DFT results

CdMg3Se2Te2 (Cmm2) | DFT-PBE | polycrystalline transverse sound velocity: 1.881 km/s | Debye temperature Θ$_D$ from the average sound velocity: 200.0 K
monoclinic Ir$_2$PdNiSi$_3$Ge (Pm) | MACE-MPA-0 (machine-learned potential) | polycrystalline transverse sound velocity: 2.672 km/s | Debye temperature Θ$_D$ from the average sound velocity: 366.1 K
monoclinic ordered Hf$_{0.75}$Zr$_{0.25}$O$_2$ (P2$_1$) | SevenNet-l3i5 (machine-learned potential) | polycrystalline transverse sound velocity: 3.271 km/s | Debye temperature Θ$_D$ from the average sound velocity: 477.8 K
LaBr2Cl (Pm) | DFT-PBEsol | polycrystalline transverse sound velocity: 1.878 km/s | Debye temperature Θ$_D$ from the average sound velocity: 203.5 K
tetragonal Ba$_4$Ru$_2$TaNbO$_{12}$ (I4/mmm) | MACE-MPA-0 (machine-learned potential) | polycrystalline transverse sound velocity: 3.143 km/s | Debye temperature Θ$_D$ from the average sound velocity: 433.5 K
tetragonal CdMgZn$_2$Se$_4$ (P$\bar{4}$2m) | WC | polycrystalline transverse sound velocity: 2.030 km/s | Debye temperature Θ$_D$ from the average sound velocity: 231.1 K
trigonal Ba$_3$ZrSn$_2$O$_9$ (P$\bar{3}$m1) | MACE-MPA-0 (machine-learned potential) | polycrystalline transverse sound velocity: 3.543 km/s | Debye temperature Θ$_D$ from the average sound velocity: 475.8 K
orthorhombic Cd$_4$Se$_2$STe (Pmm2) | PET-OMat-S (machine-learned potential) | polycrystalline transverse sound velocity: 1.713 km/s | Debye temperature Θ$_D$ from the average sound velocity: 183.5 K
orthorhombic IrNiGeSi (Pmm2) | DFT-PBEsol | polycrystalline transverse sound velocity: 2.743 km/s | Debye temperature Θ$_D$ from the average sound velocity: 387.9 K
monoclinic Mg$_2$Zn$_3$CdO$_6$ (Cm) | SevenNet-0 (machine-learned potential) | polycrystalline transverse sound velocity: 2.770 km/s | Debye temperature Θ$_D$ from the average sound velocity: 394.2 K
monoclinic BiNbO$_4$ (P2/c) | DFT-PBE | polycrystalline transverse sound velocity: 2.491 km/s | Debye temperature Θ$_D$ from the average sound velocity: 347.4 K
cubic ordered SnAs$_{0.75}$P$_{0.25}$ (Pm$\bar{3}$m) | PET-OMAD-S (machine-learned potential) | polycrystalline transverse sound velocity: 2.229 km/s | Debye temperature Θ$_D$ from the average sound velocity: 261.9 K